First-principles data

Compound  System  Method  Remark  Initial-state O 1s binding-energy shift (relative to its element's mean in the defect-free film) [eV]  Initial-state O 1s binding-energy shift (relative to the same atom without the defect) [eV]
amorphous In-Zn oxide (In:Zn = 1:1)  O atom (bonded to 1 In and 3 Zn; 2.91 Å from the defect) at interstitial H (charge -1; as H on metal; nearest metals Zn at 1.6 Å, Zn at 1.6 Å, In at 2.9 Å, In at 2.9 Å and In at 3.2 Å)  r²SCAN  not checked against measurements; a learned potential made the glass; usually not the lowest form at this charge; includes a lasting rearrangement of the glass; without the cell's charged background, about 0.2 eV higher per unit of positive charge; with the core hole its sign may differ  0.06  -0.04
indium gallium oxide (amorphous, 2 In per 1 Ga)  O atom (bonded to 3 In and 1 Ga; 2.55 Å from the defect) at interstitial H (charge +1; as a hydroxyl; nearest metals In at 2.5 Å, In at 2.5 Å, In at 2.8 Å, In at 3.0 Å and In at 3.1 Å)  r²SCAN  not checked against measurements; a learned potential made the glass; without the cell's charged background, about 0.2 eV higher per unit of positive charge; with the core hole its sign may differ  -0.02  -0.05
amorphous multicomponent oxide with In, Ga and Zn cations in a mole ratio of 2:3:1  O atom (bonded to 3 In and 1 Zn; 3.06 Å from the defect) at an O vacancy holding one H (charge -1; as H on metal; the missing O was bonded to 1 In and 2 Ga; nearest metals In at 1.8 Å, Ga at 1.8 Å, Ga at 2.4 Å, Zn at 2.8 Å and In at 2.9 Å)  r²SCAN  not checked against measurements; a learned potential made the glass; metals trap two of the electrons, and in HSE06 such forms are almost never as stable as charge +1; without the cell's charged background, about 0.2 eV higher per unit of positive charge; with the core hole its sign may differ  -0.56  -0.10
indium gallium oxide (amorphous, 1 In per 2 Ga)  O atom (bonded to 2 In and 2 Ga; 3.47 Å from the defect) at interstitial H (charge +1; as a hydroxyl; nearest metals Ga at 2.5 Å, Ga at 2.6 Å, Ga at 2.8 Å, Ga at 2.9 Å and In at 3.1 Å)  r²SCAN  not checked against measurements; a learned potential made the glass; includes a lasting rearrangement of the glass; without the cell's charged background, about 0.2 eV higher per unit of positive charge; with the core hole its sign may differ  0.17  0.38
amorphous In-Ga-Zn oxide (In:Ga:Zn = 2:1:2)  O atom (bonded to 1 In, 1 Ga and 2 Zn; 2.79 Å from the defect) at interstitial H (charge -1; as H on metal; nearest metals In at 1.8 Å, In at 2.0 Å, Zn at 2.4 Å, Zn at 2.7 Å and In at 3.2 Å)  r²SCAN  not checked against measurements; a learned potential made the glass; usually not the lowest form at this charge; without the cell's charged background, about 0.2 eV higher per unit of positive charge; with the core hole its sign may differ  0.34  -0.14
amorphous multicomponent oxide with In, Ga and Zn cations in a mole ratio of 2:1:3  O atom (bonded to 2 In and 2 Zn; 2.96 Å from the defect) at interstitial H (charge +1; as a hydroxyl; nearest metals Zn at 2.4 Å, Zn at 2.4 Å, In at 2.5 Å, In at 2.6 Å and In at 2.7 Å)  r²SCAN  not checked against measurements; a learned potential made the glass; without the cell's charged background, about 0.2 eV higher per unit of positive charge; with the core hole its sign may differ  -0.02  0.04
indium gallium oxide (amorphous, 1 In per 5 Ga)  O atom (bonded to 3 Ga; 3.49 Å from the defect) at an O vacancy (charge 0; the missing O was bonded to 3 Ga; nearest metals Ga at 1.5 Å, Ga at 1.6 Å, Ga at 2.1 Å, Ga at 3.3 Å and Ga at 3.4 Å)  r²SCAN  not checked against measurements; a learned potential made the glass; with the core hole its sign may differ  0.18  0.07
Ga2O3 in the amorphous state  O atom (bonded to 3 Ga; 3.70 Å from the defect) at interstitial H (charge -1; as a hydroxyl; nearest metals Ga at 2.4 Å, Ga at 2.6 Å, Ga at 2.6 Å, Ga at 2.7 Å and Ga at 2.8 Å)  r²SCAN  not checked against measurements; a learned potential made the glass; metals trap two of the electrons; includes a lasting rearrangement of the glass; without the cell's charged background, about 0.2 eV higher per unit of positive charge; with the core hole its sign may differ  0.19  0.39
amorphous multicomponent oxide with In, Ga and Zn cations in a mole ratio of 1:1:4  O atom (neighbours Zn at 1.88 Å (which has 3 O), Zn at 1.99 Å (4 O), In at 2.22 Å (5 O), In at 2.39 Å (6 O); 2.98 Å from the defect) at an O vacancy (charge +2; the missing O was bonded to 1 Ga and 2 Zn; nearest metals Zn at 2.1 Å, Zn at 2.3 Å, Ga at 2.9 Å, Zn at 3.1 Å and Zn at 3.2 Å)  r²SCAN  not checked against measurements; a learned potential made the glass; without the cell's charged background, about 0.2 eV higher per unit of positive charge; with the core hole its sign may differ  0.52  0.46
gallium zinc oxide (amorphous, 1 Ga per 5 Zn)  O atom (bonded to 2 Ga and 1 Zn; 3.62 Å from the defect) at interstitial H (charge -1; as H on metal; nearest metals Zn at 1.6 Å, Zn at 1.7 Å, Zn at 3.1 Å, Zn at 3.5 Å and Ga at 3.5 Å)  r²SCAN  not checked against measurements; a learned potential made the glass; usually not the lowest form at this charge; includes a lasting rearrangement of the glass; without the cell's charged background, about 0.2 eV higher per unit of positive charge; with the core hole its sign may differ  -0.02  -0.03
amorphous In-Ga-Zn oxide (In:Ga:Zn = 3:1:2)  O atom (bonded to 4 In; 3.90 Å from the defect) at an O vacancy with one H 3.6 Å away (charge -1; as H on metal; the missing O was bonded to 3 In and 1 Ga; the metals nearest to the vacant site are Zn at 1.5 Å, Ga at 1.6 Å, In at 2.5 Å, Zn at 2.8 Å and Zn at 3.5 Å)  r²SCAN  not checked against measurements; a learned potential made the glass; it may ionize in a larger cell; metals trap two of the electrons, and in HSE06 such forms are almost never as stable as charge +1; without the cell's charged background, about 0.2 eV higher per unit of positive charge; with the core hole its sign may differ  -0.14  -0.07
gallium zinc oxide (amorphous, 2 Ga per 1 Zn)  O atom (bonded to 2 Ga and 1 Zn; 2.73 Å from the defect) at an O vacancy holding one H (charge +1; as H on metal; the missing O was bonded to 2 Ga and 1 Zn; nearest metals Ga at 1.8 Å, Zn at 2.1 Å, Ga at 2.7 Å, Ga at 3.6 Å and Ga at 3.6 Å)  r²SCAN  not checked against measurements; a learned potential made the glass; without the cell's charged background, about 0.2 eV higher per unit of positive charge; with the core hole its sign may differ  -0.17  0.07
indium zinc oxide (amorphous, 2 In per 1 Zn)  O atom (bonded to 3 In and 1 Zn; 3.55 Å from the defect) at an O vacancy (charge +2; the missing O was bonded to 2 In and 1 Zn; nearest metals In at 2.4 Å, Zn at 2.6 Å, In at 2.8 Å, In at 3.0 Å and In at 3.1 Å)  r²SCAN  not checked against measurements; a learned potential made the glass; without the cell's charged background, about 0.2 eV higher per unit of positive charge; with the core hole its sign may differ  -0.31  -0.11
amorphous In-Ga-Zn oxide (In:Ga:Zn = 3:1:1)  O atom (bonded to 3 In and 1 Zn; 3.12 Å from the defect) (the lower in shift of 2 such) at an O vacancy holding one H (charge -1; as H on metal; the missing O was bonded to 2 In and 2 Zn; nearest metals Zn at 1.8 Å, Zn at 1.9 Å, In at 2.1 Å, In at 2.6 Å and Zn at 3.7 Å)  r²SCAN  not checked against measurements; a learned potential made the glass; it may ionize in a larger cell; metals trap two of the electrons, and in HSE06 such forms are almost never as stable as charge +1; without the cell's charged background, about 0.2 eV higher per unit of positive charge; with the core hole its sign may differ  -0.25  -0.28
amorphous In-Ga-Zn oxide (In:Ga:Zn = 5:1:3)  O atom (neighbours Zn at 1.92 Å (which has 3 O), In at 2.08 Å (5 O), In at 2.15 Å (5 O), In at 2.57 Å (5 O); 2.55 Å from the defect) at an O vacancy holding one H (charge -1; as H on metal; the missing O was bonded to 4 In; nearest metals In at 1.7 Å, In at 1.8 Å, In at 2.2 Å, In at 2.4 Å and Zn at 3.2 Å)  r²SCAN  not checked against measurements; a learned potential made the glass; it may ionize in a larger cell; metals trap two of the electrons, and in HSE06 such forms are almost never as stable as charge +1; without the cell's charged background, about 0.2 eV higher per unit of positive charge; with the core hole its sign may differ  -0.62  -0.36
indium gallium oxide (amorphous, 3 In per 1 Ga)  O atom (bonded to 1 In and 2 Ga; 3.77 Å from the defect) at interstitial H (charge -1; as a hydroxyl; nearest metals Ga at 2.3 Å, In at 2.6 Å, In at 2.8 Å, Ga at 3.0 Å and In at 3.3 Å)  r²SCAN  not checked against measurements; a learned potential made the glass; the structure isn't a minimum in HSE06; it may ionize in a larger cell; metals trap two of the electrons, and in HSE06 such forms are almost never as stable as charge +1; includes a lasting rearrangement of the glass; without the cell's charged background, about 0.2 eV higher per unit of positive charge; with the core hole its sign may differ  0.12  0.02
gallium zinc oxide (amorphous, 1 Ga per 1 Zn)  O atom (neighbours Ga at 1.80 Å (which has 4 O), Zn at 1.95 Å (4 O), Zn at 1.98 Å (4 O); 3.4 Å from the defect) at an O vacancy (charge 0; the missing O was bonded to 2 Ga and 1 Zn; nearest metals Ga at 1.5 Å, Ga at 1.7 Å, Zn at 2.5 Å, Ga at 3.5 Å and Ga at 3.8 Å)  r²SCAN  not checked against measurements; a learned potential made the glass; with the core hole its sign may differ  -0.01  -0.56
gallium zinc oxide (amorphous, 5 Ga per 1 Zn)  O atom (bonded to 3 Ga; 3.41 Å from the defect) at interstitial H (charge -1; as H on metal; nearest metals Ga at 1.5 Å, Zn at 2.1 Å, Ga at 2.5 Å, Ga at 2.8 Å and Ga at 2.9 Å)  r²SCAN  not checked against measurements; a learned potential made the glass; usually not the lowest form at this charge; without the cell's charged background, about 0.2 eV higher per unit of positive charge; with the core hole its sign may differ  -0.25  0.07
amorphous multicomponent oxide with In, Ga and Zn cations in a mole ratio of 1:2:1  O atom (bonded to 1 In, 1 Ga and 1 Zn; 3.60 Å from the defect) at interstitial H (charge +1; as a hydroxyl; nearest metals Ga at 2.4 Å, Ga at 2.5 Å, In at 2.6 Å, Ga at 2.7 Å and In at 3.0 Å)  r²SCAN  not checked against measurements; a learned potential made the glass; without the cell's charged background, about 0.2 eV higher per unit of positive charge; with the core hole its sign may differ  -0.09  0.11
amorphous multicomponent oxide with In, Ga and Zn cations in a mole ratio of 4:1:1  O atom (of a hydroxyl; neighbours In at 2.09 Å (which has 6 O), In at 2.19 Å (5 O); H at 0.976 Å; 0.98 Å from the defect) at interstitial H (charge +1; as a hydroxyl; nearest metals Zn at 2.5 Å, In at 2.6 Å, In at 2.6 Å, In at 3.3 Å and Zn at 3.4 Å)  r²SCAN  not checked against measurements; a learned potential made the glass; without the cell's charged background, about 0.2 eV higher per unit of positive charge; with the core hole its sign may differ  -0.04  0.78
gallium zinc oxide (amorphous, 1 Ga per 2 Zn)  O atom (bonded to 2 Ga; to 2 Ga and 1 Zn without the defect; 2.27 Å from the defect) at an O vacancy (charge +2; the missing O was bonded to 1 Ga and 2 Zn; nearest metals Ga at 1.9 Å, Zn at 2.6 Å, Zn at 3.0 Å, Ga at 3.0 Å and Zn at 3.6 Å)  r²SCAN  not checked against measurements; a learned potential made the glass; without the cell's charged background, about 0.2 eV higher per unit of positive charge; with the core hole its sign may differ  -0.89  -0.50
amorphous multicomponent oxide with In, Ga and Zn cations in a mole ratio of 1:4:1  O atom (bonded to 1 In and 2 Ga; 3.33 Å from the defect) at interstitial H (charge +1; as a hydroxyl; nearest metals Zn at 2.5 Å, Ga at 2.6 Å, In at 2.6 Å, Ga at 2.8 Å and Ga at 2.8 Å)  r²SCAN  not checked against measurements; a learned potential made the glass; includes a lasting rearrangement of the glass; without the cell's charged background, about 0.2 eV higher per unit of positive charge; with the core hole its sign may differ  -0.27  -0.09
amorphous In-Ga-Zn oxide (In:Ga:Zn = 5:1:6)  O atom (bonded to 1 In and 3 Zn; 2.59 Å from the defect) at an O vacancy with one H 3.3 Å away (charge -1; as H on metal; the missing O was bonded to 2 In and 2 Zn; the metals nearest to the vacant site are In at 1.6 Å, Zn at 1.8 Å, Zn at 2.0 Å, Zn at 2.3 Å and Zn at 3.6 Å)  r²SCAN  not checked against measurements; a learned potential made the glass; it may ionize in a larger cell; metals trap two of the electrons, and in HSE06 such forms are almost never as stable as charge +1; without the cell's charged background, about 0.2 eV higher per unit of positive charge; with the core hole its sign may differ  -0.33  -0.07
amorphous InGaZnO4 of low density (5.24 g/cm³)  O atom (bonded to 1 In and 2 Ga; to 1 In, 1 Ga and 1 Zn without the defect; 2.75 Å from the defect) at an O vacancy with one H 2.5 Å away (charge -1; as H on metal; the missing O was bonded to 1 In and 2 Zn; the metals nearest to the vacant site are Zn at 1.2 Å, In at 1.9 Å, Zn at 2.8 Å, Ga at 3.1 Å and Ga at 3.4 Å)  r²SCAN  not checked against measurements; a learned potential made the glass; metals trap two of the electrons, and in HSE06 such forms are almost never as stable as charge +1; without the cell's charged background, about 0.2 eV higher per unit of positive charge; with the core hole its sign may differ  -0.50  -0.56
amorphous multicomponent oxide with In, Ga and Zn cations in a mole ratio of 3:2:1  O atom (bonded to 3 In, 1 Ga and 1 Zn; 3.91 Å from the defect) at interstitial H (charge +1; as a hydroxyl; nearest metals Zn at 2.3 Å, Ga at 2.4 Å, In at 2.6 Å, Ga at 3.0 Å and In at 3.0 Å)  r²SCAN  not checked against measurements; a learned potential made the glass; without the cell's charged background, about 0.2 eV higher per unit of positive charge; with the core hole its sign may differ  0.45  -0.05
amorphous multicomponent oxide with In, Ga and Zn cations in a mole ratio of 1:3:6  O atom (neighbours Zn at 1.85 Å (which has 3 O), Ga at 1.96 Å (5 O), Zn at 1.98 Å (4 O), Zn at 2.10 Å (4 O); 3.27 Å from the defect) at an O vacancy (charge 0; the missing O was bonded to 4 Zn; nearest metals Zn at 1.6 Å, Zn at 1.8 Å, Zn at 1.9 Å, Zn at 2.6 Å and Ga at 3.5 Å)  r²SCAN  not checked against measurements; a learned potential made the glass; with the core hole its sign may differ  -0.28  0.22
indium zinc oxide (amorphous, 1 In per 2 Zn)  O atom (bonded to 1 In and 3 Zn; 3.66 Å from the defect) at interstitial H (charge -1; as H on metal; nearest metals Zn at 1.6 Å, In at 2.2 Å, Zn at 2.4 Å, Zn at 3.1 Å and In at 3.3 Å)  r²SCAN  not checked against measurements; a learned potential made the glass; usually not the lowest form at this charge; without the cell's charged background, about 0.2 eV higher per unit of positive charge; with the core hole its sign may differ  -0.12  -0.13
indium zinc oxide (amorphous, 1 In per 3 Zn)  O atom (bonded to 1 In and 3 Zn; 3.60 Å from the defect) at an O vacancy holding one H (charge -1; as H on metal; the missing O was bonded to 1 In and 3 Zn; nearest metals In at 1.7 Å, Zn at 1.9 Å, Zn at 2.0 Å, Zn at 2.2 Å and Zn at 3.1 Å)  r²SCAN  not checked against measurements; a learned potential made the glass; it may ionize in a larger cell; metals trap two of the electrons, and in HSE06 such forms are almost never as stable as charge +1; without the cell's charged background, about 0.2 eV higher per unit of positive charge; with the core hole its sign may differ  -0.49  -0.29
indium zinc oxide (amorphous, 5 In per 1 Zn)  O atom (bonded to 3 In and 1 Zn; 3.66 Å from the defect) at interstitial H (charge +1; as a hydroxyl; nearest metals In at 2.6 Å, In at 2.6 Å, In at 2.6 Å, In at 2.8 Å and In at 3.4 Å)  r²SCAN  not checked against measurements; a learned potential made the glass; without the cell's charged background, about 0.2 eV higher per unit of positive charge; with the core hole its sign may differ  0.73  0.14